Calculated properties

Ca<sub>6</sub>MgAg<sub>2</sub> [Immm]; r²SCAN; volume 32.9 Å³ per atom